rev-vdW-DF2 run on Co(CH3NC(CH3)NCH2)(Me-amd) adsorbed on Co(0001), Me-amd: N,N'-dimethylacetamidinate finished: shortest bond from adsorbate Co to surface Co = 2.37 Å, shortest bond from adsorbate C to surface Co = 2.02 Å, shortest bond from adsorbate N to surface Co = 1.95 Å, longest Co-N bond length within the adsorbate = 1.97 Å, longest C-N bond length within the adsorbate = 1.47 Å, C-C bond length within the adsorbate = 1.51 Å